Computed values

Compound	Case	Theory	Remark	d_min(Ta_molecule–O_surface) [angstrom]	d_min(Cl_molecule–H_surface) [angstrom]	Maximum relative elongation of the molecule's Ta–Cl bonds on adsorption [%]	Adsorbate net charge from Bader analysis [e]
amorphous SiO2 with 4.1×10¹⁴ OH/cm²	TaCl5 adsorbed, A = 1.45 nm² per cell	r2SCAN+rVV10	one patch of a glass that a learned potential made; the slab has a lower form	2.24	2.37	4	-0.06